Simulation summary

| Compound | Symmetry | Case | Theory | Remark | Result | lab value |
|---|---|---|---|---|---|---|
| Mg₂InSbO₆ | #146 | +2% uniaxial deformation along [0001] | hybrid DFT (HSE06) | - | energy at which optical absorption first reaches 10 per micrometre 5.114 eV; reflectance R at λ = 589 nm 8.481 %; refractive index n (λ = 589 nm) 1.822; Im(ñ) at 589 nm 0.000; refractive index n (λ = 193 nm) 2.060; Im(ñ) at 193 nm 0.340 | - |
| ordered Cs₀.₂₅Rb₀.₂₅K₀.₅SrBi | #107 | (001) plane strained biaxially by +1.6%, remaining dimensions unchanged | DFT (r2SCAN) | - | energy at which optical absorption first reaches 10 per micrometre 1.996 eV; reflectance R at λ = 589 nm 29.71 %; refractive index n (λ = 589 nm) 3.287; Im(ñ) at 589 nm 0.573; refractive index n (λ = 193 nm) 0.859; Im(ñ) at 193 nm 1.148 | - |
| TiS₂O₆ | #164 | in the unit cell of ZrS₂O₆ | HSE06+D3(BJ) | - | energy at which optical absorption first reaches 10 per micrometre 3.498 eV; reflectance R at λ = 589 nm 13.35 %; refractive index n (λ = 589 nm) 2.151; Im(ñ) at 589 nm 0.000; refractive index n (λ = 193 nm) 0.667; Im(ñ) at 193 nm 0.877 | - |
| NaSeO4 | P-1 | on the lattice of NaSO4 | DFT (r2SCAN) | - | energy at which optical absorption first reaches 10 per micrometre 5.089 eV; reflectance R at λ = 589 nm 8.180 %; refractive index n (λ = 589 nm) 1.801; Im(ñ) at 589 nm 0.000; refractive index n (λ = 193 nm) 1.978; Im(ñ) at 193 nm 0.594 | - |
| SnTiCl₆ | #225 | - | DFT (PBEsol) | - | energy at which optical absorption first reaches 10 per micrometre 2.386 eV; reflectance R at λ = 589 nm 24.42 %; refractive index n (λ = 589 nm) 2.949; Im(ñ) at 589 nm 0.117; refractive index n (λ = 193 nm) 1.008; Im(ñ) at 193 nm 0.629 | - |
| cubic KCdF3 | Pm-3m | on the lattice of RbCdF3 | hybrid DFT (HSE06) | - | energy at which optical absorption first reaches 10 per micrometre 6.984 eV; reflectance R at λ = 589 nm 2.824 %; refractive index n (λ = 589 nm) 1.404; Im(ñ) at 589 nm 0.000; refractive index n (λ = 193 nm) 1.572; Im(ñ) at 193 nm 0.000 | unstrained KCdF3 (Pnma): refractive index = 1.46 (at 589 nm) |
| CdSnSi₂O₇ | #5 | - | DFT (r2SCAN) | - | energy at which optical absorption first reaches 10 per micrometre 5.424 eV; reflectance R at λ = 589 nm 7.788 %; refractive index n (λ = 589 nm) 1.774; Im(ñ) at 589 nm 0.000; refractive index n (λ = 193 nm) 1.970; Im(ñ) at 193 nm 0.360 | - |
| HfTiFe₃As₂ | #160 | - | DFT (PBEsol) | - | energy at which optical absorption first reaches 10 per micrometre 1.019 eV; reflectance R at λ = 589 nm 53.38 %; refractive index n (λ = 193 nm) 2.025 | - |
| PbN₃Cl | #11 | - | DFT (r2SCAN) | - | energy at which optical absorption first reaches 10 per micrometre 3.318 eV; reflectance R at λ = 589 nm 18.42 %; refractive index n (λ = 589 nm) 2.504; Im(ñ) at 589 nm 0.000; refractive index n (λ = 193 nm) 1.833; Im(ñ) at 193 nm 1.595 | - |
| In4Al2Sb3As3 | P-4m2 | -1.2% biaxial strain in the (001) plane | DFT (r2SCAN) | - | energy at which optical absorption first reaches 10 per micrometre 1.895 eV; reflectance R at λ = 589 nm 36.91 %; refractive index n (λ = 589 nm) 3.950; refractive index n (λ = 193 nm) 0.948; Im(ñ) at 193 nm 2.330 | - |
| HfPtSSe₃ | #8 | - | HSE06+D3 | - | energy at which optical absorption first reaches 10 per micrometre 1.905 eV; reflectance R at λ = 589 nm 37.59 %; refractive index n (λ = 589 nm) 3.933; Im(ñ) at 589 nm 0.934; refractive index n (λ = 193 nm) 2.343; Im(ñ) at 193 nm 1.570 | - |
| Sr₂CuInO₃S | #129 | - | SG4 | - | energy at which optical absorption first reaches 10 per micrometre 2.741 eV; reflectance R at λ = 589 nm 19.93 %; refractive index n (λ = 589 nm) 2.604; Im(ñ) at 589 nm 0.138; refractive index n (λ = 193 nm) 2.573; Im(ñ) at 193 nm 1.337 | - |
| AgAlGeS₄ | #1 | - | hybrid DFT (HSE06) | - | energy at which optical absorption first reaches 10 per micrometre 3.430 eV; reflectance R at λ = 589 nm 20.10 %; refractive index n (λ = 589 nm) 2.616; Im(ñ) at 589 nm 0.144; refractive index n (λ = 193 nm) 2.542; Im(ñ) at 193 nm 1.173 | - |
| ScBiO₄ | #65 | -0.5% equibiaxial strain in (010) | hybrid DFT (HSE06) | - | energy at which optical absorption first reaches 10 per micrometre 3.711 eV; reflectance R at λ = 589 nm 13.47 %; refractive index n (λ = 589 nm) 2.160; Im(ñ) at 589 nm 0.001; refractive index n (λ = 193 nm) 2.140; Im(ñ) at 193 nm 0.443 | - |
| hafnium germanate (HfGeO₄) | #12 | - | hybrid DFT (HSE06) | - | energy at which optical absorption first reaches 10 per micrometre 6.543 eV; reflectance R at λ = 589 nm 8.978 %; refractive index n (λ = 589 nm) 1.856; Im(ñ) at 589 nm 0.000; refractive index n (λ = 193 nm) 2.321; Im(ñ) at 193 nm 0.115 | - |
| γ-tellurium(IV) oxide | - | +2% uniaxial deformation along [001] | DSH+SOC | - | energy at which optical absorption first reaches 10 per micrometre 5.658 eV; reflectance R at λ = 589 nm 11.60 %; refractive index n (λ = 589 nm) 2.033; Im(ñ) at 589 nm 0.000; refractive index n (λ = 193 nm) 2.715; Im(ñ) at 193 nm 0.971 | unstrained TeO2 (P41212): refractive index = 2.26 (at 633 nm) |
| SnPbMg₂Se₂Te₂ | #156 | -3% equibiaxial strain in (0001) | DFT (r2SCAN) | - | energy at which optical absorption first reaches 10 per micrometre 2.348 eV; reflectance R at λ = 589 nm 32.84 %; refractive index n (λ = 589 nm) 3.682; Im(ñ) at 589 nm 0.081; refractive index n (λ = 193 nm) 1.729; Im(ñ) at 193 nm 1.684 | - |
| wolframite indium orthoniobate | - | +1.5% uniaxial deformation along [010] | DFT (r2SCAN) | - | energy at which optical absorption first reaches 10 per micrometre 4.201 eV; reflectance R at λ = 589 nm 15.63 %; refractive index n (λ = 589 nm) 2.307; Im(ñ) at 589 nm 0.000; refractive index n (λ = 193 nm) 1.921; Im(ñ) at 193 nm 1.323 | - |
| aluminium tetraoxycarbide (Al₄CO₄) | #36 | under +2.25% shear between [010] and [100] | LAK | - | energy at which optical absorption first reaches 10 per micrometre 5.808 eV; reflectance R at λ = 589 nm 7.867 %; refractive index n (λ = 589 nm) 1.780; Im(ñ) at 589 nm 0.000; refractive index n (λ = 193 nm) 2.221; Im(ñ) at 193 nm 0.300 | unstrained Al4CO4 (orthorhombic): refractive index = 1.985 (at 589 nm, least principal value) |
| Ti3Si4C7 | R3m | at 3 GPa | DFT (r2SCAN) | - | energy at which optical absorption first reaches 10 per micrometre 1.526 eV; reflectance R at λ = 589 nm 33.80 %; refractive index n (λ = 589 nm) 3.598; Im(ñ) at 589 nm 0.774; refractive index n (λ = 193 nm) 2.520; Im(ñ) at 193 nm 1.502 | - |
| tetragonal YNbO4 | I41/a | -2% biaxial strain in the (001) plane | hybrid DFT (HSE06) | - | energy at which optical absorption first reaches 10 per micrometre 5.955 eV; reflectance R at λ = 589 nm 12.81 %; refractive index n (λ = 589 nm) 2.115; Im(ñ) at 589 nm 0.000; refractive index n (λ = 193 nm) 3.016; Im(ñ) at 193 nm 0.710 | - |
| CaIrO3-type magnesium metagermanate | - | - | optB86b-vdW | - | energy at which optical absorption first reaches 10 per micrometre 4.594 eV; reflectance R at λ = 589 nm 11.63 %; refractive index n (λ = 589 nm) 2.035; Im(ñ) at 589 nm 0.000; refractive index n (λ = 193 nm) 2.286; Im(ñ) at 193 nm 0.322 | MgGeO3 (phase not stated): refractive index = 1.755 (at 589 nm, middle principal value) |
| In6PAs5 | R3 | - | hybrid DFT (HSE06) | - | energy at which optical absorption first reaches 10 per micrometre 2.404 eV; reflectance R at λ = 589 nm 30.17 %; refractive index n (λ = 589 nm) 3.411; Im(ñ) at 589 nm 0.287; refractive index n (λ = 193 nm) 1.509; Im(ñ) at 193 nm 2.592 | - |
| Ba₃Ga₃Si₂SbO₁₄ | #150 | - | DFT (PBEsol) | - | energy at which optical absorption first reaches 10 per micrometre 4.437 eV; reflectance R at λ = 589 nm 10.14 %; refractive index n (λ = 589 nm) 1.935; Im(ñ) at 589 nm 0.000; refractive index n (λ = 193 nm) 2.352; Im(ñ) at 193 nm 0.429 | - |
| AgGaSO | #1 | P1 atomic arrangement with 55% mixed pairs | DFT (r2SCAN) | doubtful: a label or description may not fit the structure that was computed | energy at which optical absorption first reaches 10 per micrometre 2.981 eV; reflectance R at λ = 589 nm 18.78 %; refractive index n (λ = 589 nm) 2.515; Im(ñ) at 589 nm 0.174; refractive index n (λ = 193 nm) 2.335; Im(ñ) at 193 nm 1.271 | - |
| SrPb2Te3 | P-3m1 | - | MN15-L | - | energy at which optical absorption first reaches 10 per micrometre 2.162 eV; reflectance R at λ = 589 nm 43.33 %; refractive index n (λ = 589 nm) 4.827; Im(ñ) at 589 nm 0.338; refractive index n (λ = 193 nm) 1.120; Im(ñ) at 193 nm 1.521 | - |
| Ca₂ZnWO₆ | #87 | - | DFT (r2SCAN) | - | energy at which optical absorption first reaches 10 per micrometre 3.660 eV; reflectance R at λ = 589 nm 15.73 %; refractive index n (λ = 589 nm) 2.314; Im(ñ) at 589 nm 0.000; refractive index n (λ = 193 nm) 1.683; Im(ñ) at 193 nm 0.524 | - |
| Sb₂TeO₆ | #64 | - | DFT (r2SCAN) | doubtful: it relaxed to a cell whose proportions differ from the given one's by over 8% | energy at which optical absorption first reaches 10 per micrometre 3.515 eV; reflectance R at λ = 589 nm 17.21 %; refractive index n (λ = 589 nm) 2.413; Im(ñ) at 589 nm 0.093; refractive index n (λ = 193 nm) 2.148; Im(ñ) at 193 nm 1.288 | - |
| Sr₂ZrSnO₆ | #123 | - | hybrid DFT (HSE06) | - | energy at which optical absorption first reaches 10 per micrometre 6.158 eV; reflectance R at λ = 589 nm 9.769 %; refractive index n (λ = 589 nm) 1.909; Im(ñ) at 589 nm 0.000; refractive index n (λ = 193 nm) 2.474; Im(ñ) at 193 nm 0.263 | - |
| BaZnO2 | P4/nmm | - | mTASK | - | energy at which optical absorption first reaches 10 per micrometre 5.126 eV; reflectance R at λ = 589 nm 9.632 %; refractive index n (λ = 589 nm) 1.900; Im(ñ) at 589 nm 0.000; refractive index n (λ = 193 nm) 2.210; Im(ñ) at 193 nm 0.334 | - |
| Ba3ZnSe4 | R-3c | -0.8% uniaxial strain along [0001] | DFT (PBEsol) | - | energy at which optical absorption first reaches 10 per micrometre 2.571 eV; reflectance R at λ = 589 nm 23.86 %; refractive index n (λ = 589 nm) 2.909; Im(ñ) at 589 nm 0.052; refractive index n (λ = 193 nm) 1.568; Im(ñ) at 193 nm 2.181 | - |
| chalcopyrite magnesium silicon arsenide | - | -1.5% equibiaxial strain in (100) | SCAN | - | energy at which optical absorption first reaches 10 per micrometre 2.649 eV; reflectance R at λ = 589 nm 30.89 %; refractive index n (λ = 589 nm) 3.502; Im(ñ) at 589 nm 0.006; refractive index n (λ = 193 nm) 1.605; Im(ñ) at 193 nm 2.465 | - |